- cyclo[C(CH3)CH2CH2CH2CH]* on Ir(111): rev-vdW-DF2 (remark: this method missed its lab check) chemisorption or physisorption energy (negative if bound) -1.43 eV, ΔEf [CH4(g)/H2(g) reference] 3.82 eV